Simulation summary

formula & system & functional & remark & result \\
\hline
gas-phase silylation Ni(CH2CHCH2)Cp + Si2H6 → Ni(SiH3)Cp + SiH3CH2CHCH2 & - & transition-state theory with Eckart tunneling on PBE0-D3(BJ)//ωB97X-D3(BJ) & not checked against measurements; needs a change of spin, so may be far slower & log10 k (k in cm³ molecule⁻¹ s⁻¹, 100 °C, singlet path, high-pressure limit) -22.5; log10 k (k in cm³ molecule⁻¹ s⁻¹, 200 °C, singlet path, high-pressure limit) -20.9; log10 k (k in cm³ molecule⁻¹ s⁻¹, 300 °C, singlet path, high-pressure limit) -19.7; log10 k (k in cm³ molecule⁻¹ s⁻¹, 400 °C, singlet path, high-pressure limit) -18.9 \\
CH2CNH_ad → CH2CN_ad + H_ad on IrSi (011) (Si-terminated, axes b < a < c) & - & RPBE//rev-vdW-DF2 & - & activation energy from the adsorbed reactant 1.70 eV; apparent activation barrier, referenced to the gas-phase reactant 0.06 eV \\
a-InGaZnO4 (6.9 OH/nm²) & surface O atom (bonded to Ga, and to Mo of the adsorbate; 0.3 Å above the adsorbate-free surface's top heavy atom) beside the adsorbed product of the step O-MoO2Cl* + H2O → O-MoO2(OH)* + HCl (earlier: MoO2Cl2 binds at O-H and loses Cl as HCl), coverage = 0.86/nm2 & HSE06 ΔSCF on r2SCAN+rVV10 geometries & its lab check passed, but had no case like this; one small patch, and a learned potential made the glass; the surface is metastable, as it has a lower form; the product may have lower forms & O 1s core ionization energy (relative to the vacuum level of the surface with no adsorbate, calibrated using one experimental peak) 536.59 eV; O 1s relative binding energy (substrate line set to zero) 2.05 eV \\
Pca2₁ HfO2 with 6.25% Y on cation sites, compensated by vacancies on 1.56% of O sites & biaxially strained (+2%) (001) film, one Hf30Y2O63 special quasi-random supercell, monodomain state, direction 1 the long axis and direction 3 the polar axis, with P measured from fluorite & r2SCAN+rVV10 & not checked against measurements & elastic modulus C44 86 GPa; elastic modulus C55 67 GPa; elastic modulus C66 104 GPa \\
clean W(110) & one impact of a neutral 5 eV H atom, at normal incidence, aiming point 0.1 Å from the highest W atom, line of incidence 0.10 Å from surface W and 1.48 Å from W at a depth of 2.1 Å, substrate at 0 K & r2SCAN molecular dynamics & not checked against measurements; one trajectory, not a mean; leaves out the loss to the electrons, which may be larger & kinetic energy retained by the reflected hydrogen 4.91 eV; percentage of initial kinetic energy retained by the reflected hydrogen 98.3 %; polar exit angle θf of scattered H, measured from the normal 12 °; lab-frame scattering angle of reflected H w.r.t. its incident direction 168 ° \\
initially bare Cu(111), after adsorbing 13.7 O per nm² & 0.66 nm² cell & r2SCAN+rVV10 & a rebuilt layer, which a real surface needn't reach & ⟨q_Bader⟩ before modification, surface Cu sites taking up 1 added O 0.02 e; average Bader charge on surface Cu atoms with 1 added O, after surface modification 0.22 e; starting mean length of the surviving Cu–Cu back bonds at surface Cu to which 1 added O will be bonded 2.515 Å; post-modification average Cu–Cu back-bond distance (unbroken bonds) at surface Cu sites with 1 added O 2.543 Å \\
amorphous mixed oxide of indium, gallium and zinc in the atomic proportions 2:1:1 & Ga atom (bonded to 5 O; 3.56 Å from the defect) at interstitial H (charge +1; as a hydroxyl; nearest metals Zn at 2.5 Å, In at 2.6 Å, In at 2.7 Å, In at 2.9 Å and In at 3.2 Å) & HSE06 on r2SCAN geometries & such values missed their lab check; a learned potential made the glass & C_Q (e²qQ/h) of ⁷¹Ga 13.5 MHz \\
(001) slab in vacuum with 3 cation layers cleaved from bulk α-PbO2-type GeO2 (space group Pbcn) & clean slab, indexed to a 4.3 × 5.3 × 4.8 Å bulk cell & HSE06 on r2SCAN+rVV10 geometries & this method missed its lab check; it may have no barrier to the lower form; only metastable; the k-mesh can miss a band edge & average bulk-referenced IP of the two surfaces 8.73 eV \\
O diffusing outward at the Pt(111) surface & 2.1 oxygen atoms per square nanometer, reaching the best surface site from the best buried site no deeper than 2.15 Å & rev-vdW-DF2 & - & overall energy barrier without zero-point correction 0.75 eV; change in the energy barrier on including zero-point energy -0.03 eV; ν0(300 °C) 8.9e+12 s⁻¹ \\
gas-phase dissociative ionization e⁻ + RhCp(C2Me2)(CO) → Rh(C2Me2)(CO)⁺ + Cp + 2 e⁻ & C2Me2: 2-butyne & B2GP-PLYP-D3(BJ)//ωB97X-D3(BJ) & not checked against measurements & 0 K thermochemical threshold energy 10.57 eV \\
AlN (wurtzite), Ge content 12.5% of cation sites, compensating cation vacancies 4.17% of cation sites & fully relaxed Al40Ge6N48 supercell, one special quasi-random structure & r2SCAN+rVV10 & not checked against measurements & a lattice parameter 3.112 Å; lattice parameter c 4.988 Å \\
wurtzite gallium nitride & nitrogen-aluminum pair (N_i–Al_Ga), net charge -1 e & DFT-r2SCAN & - & q_Bader(N) for one atom 2.7 Å from the defect center -1.77 e; q_Bader(Ga) for one atom 2.8 Å from the defect center 1.63 e; mean Bader charge per atom for 2 Ga atoms lying 3.0 Å from the defect center 1.62 e; mean Bader charge per atom for 2 N atoms lying 3.2 Å from the defect center -1.61 e; q_Bader(N) for one atom 3.3 Å from the defect center -1.61 e; q_Bader(Ga) for one atom 3.3 Å from the defect center 1.61 e \\